Computed values

B3LYP-D4/C-PCM predicts that the second transition state in the aqueous oxidation of the Ge-Ge bond of Ge(GeH3)(OH)F-GeH3 (a cluster model of germanium) by H2O2 (3 further explicit waters, etchant at 1 mol/L, multistep oxidation; at this point: Ge-O forms, Ge-Ge breaks and O-O breaks) has a Ge-Ge distance (bond to the leaving group) of 2.547 Å and a magnitude of the imaginary frequency of 488 cm-1.
B3LYP-D4/C-PCM gives the second intermediate in the aqueous oxidation of the Ge-Ge bond of GeH(OH)2-GeH3 (a cluster model of germanium) by H2SO5 (3 further explicit waters, etchant at 1 mol/L, its parts already together, multistep oxidation; at this point: adduct) a Ge-Ge distance (bond to the leaving group) of 2.442 Å.